Computed values

r²SCAN, against HSE06's band edges gives the Cuᵢ defect in CaBi₂O₆ [P3̄1m] a defect's deepest level, from the nearer band edge of 0.97 eV.
r²SCAN+rVV10, against HSE06's band edges predicts that Sb on Te's site in AgGaTe2 [I-42d] has a defect's deepest level, from the nearer band edge of 0.43 eV and a dopant acceptor level above the valence-band top of 0.43 eV.
r²SCAN+rVV10, against HSE06's band edges predicts that the Hᵢ defect in W(N₃)₆ [P3̄] has a defect's deepest level, from the nearer band edge of 0.85 eV, a defect's donor level, below the conduction-band bottom of 0.85 eV, a defect's acceptor level, above the valence-band top of 2.55 eV and a formation energy of interstitial H⁺ at the valence-band top of -1.01 eV.
r²SCAN, against HSE06's band edges gives interstitial Sc in HfTiO4 [P-1] a defect's deepest level, from the nearer band edge of 1.41 eV.
r²SCAN+rVV10, against HSE06's band edges predicts that the Zn_Si defect in Ag₂CdSiSe₃S [Cm] has a defect's deepest level, from the nearer band edge of 0.45 eV.
r²SCAN+rVV10, against HSE06's band edges predicts that the Hᵢ defect in matlockite-type SrClF has a defect's deepest level, from the nearer band edge of 2.91 eV, a defect's donor level, below the conduction-band bottom of 2.91 eV, a defect's acceptor level, above the valence-band top of 4.52 eV and a formation energy of interstitial H⁺ at the valence-band top of -1.14 eV.
r²SCAN, against HSE06's band edges gives the N_O defect in cuprite (Cu₂O) a defect's deepest level, from the nearer band edge of 0.50 eV and a dopant acceptor level above the valence-band top of 0.50 eV.
a hydrogen-like model (on r²SCAN's band mass) predicts that the Zn_In defect in wurtzite InP [P6₃mc] (remark: a hydrogen-like estimate) has a defect's deepest level, from the nearer band edge of 0.06 eV and a dopant acceptor level above the valence-band top of 0.06 eV.
r²SCAN+rVV10, against HSE06's band edges predicts that the Hᵢ defect in As₄S₄ [C2/c] has a defect's deepest level, from the nearer band edge of 1.18 eV, a defect's donor level, below the conduction-band bottom of 1.30 eV, a defect's acceptor level, above the valence-band top of 1.18 eV and a formation energy of interstitial H⁺ at the valence-band top of 0.53 eV.
r²SCAN, against HSE06's band edges gives interstitial Al in Y3Ga5O12 [Ia-3d] a defect's deepest level, from the nearer band edge of 1.63 eV.
r²SCAN+rVV10, against HSE06's band edges gives the Alᵢ defect in Ag₂HgSiTe₂Se₂ [C2] a defect's deepest level, from the nearer band edge of 0.39 eV.
r²SCAN, against HSE06's band edges gives the Alᵢ defect in ordered Zr₀.₅Ti₀.₅O₂ [P2₁2₁2] a defect's deepest level, from the nearer band edge of 0.67 eV.
r²SCAN+rVV10, against HSE06's band edges gives the Li_Mg defect in MgTe [F4̄3m] a defect's deepest level, from the nearer band edge of 0.81 eV and a defect's acceptor level, above the valence-band top of 0.81 eV.
r²SCAN, against HSE06's band edges predicts that the Ca_Zr defect in orthorhombic PbZrO₃ has a defect's deepest level, from the nearer band edge of 0.72 eV, a peak of the defect's emission of 2.41 eV and a defect's classical barrier to capture of 1.54 eV.
r²SCAN, against HSE06's band edges gives the Cuᵢ defect in GaNb₃O₉ [Pmc2₁] a defect's deepest level, from the nearer band edge of 1.63 eV.
r²SCAN, against HSE06's band edges predicts that the Gaᵢ defect in alumotantite (AlTaO₄) has a defect's deepest level, from the nearer band edge of 0.89 eV.
r²SCAN+rVV10, against HSE06's band edges predicts that interstitial H in Ag2HgSiSe3S [Cm] has a defect's deepest level, from the nearer band edge of 0.15 eV, a defect's donor level, below the conduction-band bottom of 0.15 eV, a defect's acceptor level, above the valence-band top of 1.07 eV and a formation energy of interstitial H⁺ at the valence-band top of 0.53 eV.
r²SCAN+rVV10, against HSE06's band edges predicts that the Sb_Te defect in Ag₂HgGeTe₂S₂ [C2] has a defect's deepest level, from the nearer band edge of 0.22 eV, a defect's acceptor level, above the valence-band top of 0.64 eV, a defect's classical barrier to capture of 0.29 eV and a peak energy of the acceptor's emission of 0.46 eV.
r²SCAN, against HSE06's band edges predicts that the Ge_P defect in zinc-blende BP [F4̄3m] has a defect's deepest level, from the nearer band edge of 0.25 eV and a Ge's acceptor level above the valence-band top of 0.25 eV.
r²SCAN, against HSE06's band edges gives interstitial F in Ba2CaO3 [P-3m1] a defect's deepest level, from the nearer band edge of 1.21 eV and a defect's acceptor level, above the valence-band top of 1.21 eV.
r²SCAN+rVV10, against HSE06's band edges predicts that the Hᵢ defect in KPrF₄ [Pnma] (remark: 4f levels left out) has a defect's deepest level, from the nearer band edge of 3.32 eV, a defect's donor level, below the conduction-band bottom of 3.32 eV, a defect's acceptor level, above the valence-band top of 6.22 eV and a formation energy of interstitial H⁺ at the valence-band top of -3.42 eV.
r²SCAN, against HSE06's band edges gives the Ta_Sc defect in ScGaO₃ [P6₃cm] a defect's deepest level, from the nearer band edge of 0.89 eV.
a hydrogen-like model (on r²SCAN+rVV10's band mass) predicts that the Beᵢ defect in ordered CdTe₀.₈₇₅Se₀.₁₂₅ [F4̄3m] (remark: a hydrogen-like estimate) has a defect's deepest level, from the nearer band edge of 0.06 eV.
r²SCAN, against HSE06's band edges gives Ga on Ge's site in Sn3GeO5 [P21] a defect's deepest level, from the nearer band edge of 0.22 eV and a Ga's acceptor level above the valence-band top of 0.22 eV.
r²SCAN+rVV10, against HSE06's band edges gives the As_Se defect in KNaSe [Pnma] a defect's deepest level, from the nearer band edge of 1.31 eV, a defect's donor level, below the conduction-band bottom of 2.57 eV and a dopant acceptor level above the valence-band top of 1.80 eV.
r²SCAN, against HSE06's band edges predicts that the Asᵢ defect in InS [I4/mmm] has a defect's deepest level, from the nearer band edge of 0.25 eV.
r²SCAN+rVV10, against HSE06's band edges gives the Hᵢ defect in Bi₃SbTe₆ [R3̄m] a defect's deepest level, from the nearer band edge of 0.09 eV, a defect's donor level, below the conduction-band bottom of 0.09 eV, a defect's acceptor level, above the valence-band top of 0.63 eV and a formation energy of interstitial H⁺ at the valence-band top of 1.18 eV.
r²SCAN, against HSE06's band edges predicts that the Bᵢ defect in BiTa₇O₁₉ [P6̄c2] has a defect's deepest level, from the nearer band edge of 0.49 eV.
r²SCAN+rVV10, against HSE06's band edges predicts that interstitial H in AgMg2GaTe4 [I-42m] has a defect's deepest level, from the nearer band edge of 1.07 eV, a defect's donor level, below the conduction-band bottom of 1.07 eV, a defect's acceptor level, above the valence-band top of 1.11 eV and a formation energy of interstitial H⁺ at the valence-band top of 0.78 eV.
r²SCAN+rVV10, against HSE06's band edges gives the Ge_As defect in uzonite (As₄S₅) a defect's deepest level, from the nearer band edge of 1.20 eV, a defect's donor level, below the conduction-band bottom of 1.99 eV and a dopant acceptor level above the valence-band top of 1.20 eV.
r²SCAN, against HSE06's band edges gives the Agᵢ defect in ordered In₀.₅Ga₁.₅O₃ [P1̄] a defect's deepest level, from the nearer band edge of 0.90 eV.
r²SCAN, against HSE06's band edges predicts that the Alᵢ defect in CaMgTi₂O₆ [R3] has a defect's deepest level, from the nearer band edge of 1.34 eV.